DFT results

At the HSE06 level, Al on In's site next to N on O's site in bixbyite In2O3 (space group Ia-3) (charge +2, spin 1/2, on the In site with 6 O at a mean 2.19 Å, about C1 symmetry, nucleus: In with 6 O at 2.10 to 2.28 Å, 3.18 Å from the atom with the most spin) (remark: the isotropic part lacks core polarization) shows a principal ¹¹⁵In hyperfine value (smallest in size) of 40.5 MHz, a principal ¹¹⁵In hyperfine value (middle in size) of 40.7 MHz and a principal ¹¹⁵In hyperfine value (largest in size) of 54.1 MHz.